{"formula": "In2Te5", "sg": "C2/m", "xc": "r2SCAN+rVV10", "barrier to sliding [meV/Å²]": 4.02, "barrier to sliding, at the harder gap if there are two [meV/Å²]": 4.02}